| Formula | System | Functional | Remark | Result |
|---|---|---|---|---|
| ruthenium thermal ALD on Ru(10-11), metal precursor Ru(C5H5)2, co-reactant HCOOH | doses: 10 Pa for 2 s then 100 Pa for 10 s, with 5 s purges | a mean-field microkinetic model on optB88-vdW//rev-vdW-DF2 (worse than guessing on published processes) | this model missed its lab check; the model has no sink for the precursor's carbon, so any that stays limits growth | minimum temperature of the ALD window, scanned from 50 to 400 °C 375 °C |
| thermal atomic layer deposition of Rh on Rh(100) from Rh(CH2CHCH2)(CO)2 and O3, with Rh(CH2CHCH2)(CO)2 dosed first | doses: 10 Pa for 2 s then 100 Pa for 10 s, with 5 s purges | a mean-field microkinetic model on r2SCAN+rVV10//rev-vdW-DF2 (worse than guessing on published processes) | this model missed its lab check; the model has no sink for the precursor's carbon, so any that stays limits growth; saturation is unsure, as dense layers rebuild the surface | minimum temperature of the ALD window, scanned from 50 to 400 °C 50 °C |
| thermal ALD cycle NiCl2 → purge → Al(C2H5)3 → purge for NiAl on the Al-terminated (100) surface of NiAl | doses: 10 Pa for 2 s then 100 Pa for 10 s, with 5 s purges | a mean-field microkinetic model on RPBE//rev-vdW-DF2 (worse than guessing on published processes) | this model missed its lab check; depends on steps whose barriers are unknown; the window may not be saturated; growth may be false or begin too cold, as the functionals may put it too far downhill; growth from the precursor alone may be false; a dose's limit may be the assumed depth at some temperatures | minimum temperature of the ALD window, scanned from 50 to 400 °C 125 °C; maximum ALD window temperature in a 50–400 °C scan 225 °C |
| three-step thermal ALD process for Mo2N with a MoF5 dose, a NH3 dose and a H2 dose, in that order, on Mo/N-terminated β-Mo2N(001) | doses: 10 Pa for 2 s then 100 Pa for 10 s then 100 Pa for 10 s, with 5 s purges | a mean-field microkinetic model on RPBE//rev-vdW-DF2 (worse than guessing on published processes) | this model missed its lab check; the model lacks some of a nitride's states, so a lack of growth may be false; growth from the precursor alone may be false; saturation is unsure, as dense layers rebuild the surface | minimum temperature of the ALD window, scanned from 50 to 400 °C 375 °C |
| thermal ALD of Cu on Cu(111) from Cu(hfac)(vtms), then O2, then H2 | doses: 10 Pa for 2 s then 100 Pa for 10 s then 100 Pa for 10 s, with 5 s purges, hfac: hexafluoroacetylacetonate, vtms: vinyltrimethylsilane, SiC5H12 | a mean-field microkinetic model on optB88-vdW//rev-vdW-DF2 (worse than guessing on published processes) | this model missed its lab check; a ligand's loss in the gas isn't simulated, so a lack of growth or a window may be false; the model has no sink for the precursor's carbon, so any that stays limits growth; saturation is unsure, as dense layers rebuild the surface | minimum temperature of the ALD window, scanned from 50 to 400 °C 300 °C |
| thermal ALD of Co on Co(0001) from Co(tmeda)Cl2, then O2, then NH3 | doses: 10 Pa for 2 s then 100 Pa for 10 s then 100 Pa for 10 s, with 5 s purges, tmeda: tetramethylethylenediamine | a mean-field microkinetic model on r2SCAN+rVV10//rev-vdW-DF2 (worse than guessing on published processes) | this model missed its lab check; depends on steps whose barriers are unknown; the model has no sink for the precursor's carbon, so any that stays limits growth | minimum temperature of the ALD window, scanned from 50 to 400 °C 350 °C |
| thermal atomic layer deposition of W on W(110) from WOF4 and SiH4, with WOF4 dosed first | doses: 10 Pa for 2 s then 100 Pa for 10 s, with 5 s purges | a mean-field microkinetic model on r2SCAN+rVV10//rev-vdW-DF2 (worse than guessing on published processes) | this model missed its lab check; some by-products' volatility is assumed; saturation is unsure, as dense layers rebuild the surface; near this end, the outcome rests on a by-product's vapour pressure, which is very unsure | minimum temperature of the ALD window, scanned from 50 to 400 °C 275 °C |
| thermal ALD of NiSi on Ni/Si-terminated NiSi(010) (axes b < a < c) from Ni(CH2CHCH2)Cp, then SiH4, then H2 | doses: 10 Pa for 2 s then 100 Pa for 10 s then 100 Pa for 10 s, with 5 s purges | a mean-field microkinetic model on optB88-vdW//rev-vdW-DF2 (worse than guessing on published processes) | this model missed its lab check; growth from the precursor alone may be false; the precursor already loosens a ligand as it lands; the model has no sink for the precursor's carbon, so any that stays limits growth; saturation is unsure, as dense layers rebuild the surface | minimum temperature of the ALD window, scanned from 50 to 400 °C 50 °C |
| thermal Ir ALD on Ir(100) (Ir(acac)3 + H2) | doses: 10 Pa for 2 s then 100 Pa for 10 s, with 5 s purges, acac: acetylacetonate | a mean-field microkinetic model on rev-vdW-DF2 (worse than guessing on published processes) | this model missed its lab check; the model has no sink for the precursor's carbon, so any that stays limits growth; saturation is unsure, as dense layers rebuild the surface; the precursor may go on decomposing, so the real window may end far lower; the film may be impure | minimum temperature of the ALD window, scanned from 50 to 400 °C 300 °C |
| Ni(tmeda)Cl2/HCHO thermal ALD of Ni on Ni(111) | doses: 10 Pa for 2 s then 100 Pa for 10 s, with 5 s purges, tmeda: tetramethylethylenediamine | a mean-field microkinetic model on r2SCAN+rVV10//rev-vdW-DF2 (worse than guessing on published processes) | this model missed its lab check; the model has no sink for the precursor's carbon, so any that stays limits growth; the precursor may be bound too weakly, as this method favours another spin | minimum temperature of the ALD window, scanned from 50 to 400 °C 300 °C |
| thermal ALD of RhAl on Al/Rh-terminated RhAl(110) using RhCl3 and then Al(C2H5)3 | doses: 10 Pa for 2 s then 100 Pa for 10 s, with 5 s purges | a mean-field microkinetic model on optB88-vdW//rev-vdW-DF2 (worse than guessing on published processes) | this model missed its lab check; the window may not be saturated; growth from the precursor alone may be false; saturation is unsure, as dense layers rebuild the surface; near this end, the outcome rests on a by-product's vapour pressure, which is very unsure; near this end, the cycles swing, perhaps falsely, and their mean is taken | minimum temperature of the ALD window, scanned from 50 to 400 °C 50 °C |